Simulation summary

Crystal & Functional & Remark & Segregation energy from its most stable site in bulk Ir (negative if bound) [eV] \\
\hline
grain boundary diffusion of Si along the Σ5 (210)[001] symmetric tilt grain boundary in fcc Ir & r²SCAN & this method missed its lab check & -1.28 \\